Compound & Space group & Theory & Result \\
\hline
cubic Rb$_2$NaInCl$_6$ & #225 & LDA & volume per atom 26.2 Å^3/atom \\
tetragonal CsRbCd$_2$P$_2$ & #99 & r2SCAN & calculated density 4.814 g/cm3; mean NN distance 2.995 Å; lattice constant a 4.545 Å; c-axis lattice parameter 8.434 Å; average nearest-neighbor distance at the 4-coordinate P site 2.738 Å \\
orthorhombic Ba$_2$Ag$_3$Ga & #25 & PET-OMat-S (machine-learned potential) & wavenumber of the lowest-lying optical phonon at the Brillouin zone centre (negative if imaginary) 56.10 cm⁻¹ \\
delafossite cuprous aluminate & #166 & DSH & calculated band gap E$_g$ 4.24 eV \\